First-principles data

Crystal; Symmetry; System; Functional; Remark; Ideal cleavage strength (rigid separation) [GPa]; Displacement jump at peak traction [Å]
SrO; Fm-3m; cleavage on the (111) plane, cut between atomic planes 1.49 Å apart, with Sr outermost on one side and O on the other; r²SCAN; not checked against measurements; 42.2; 0.98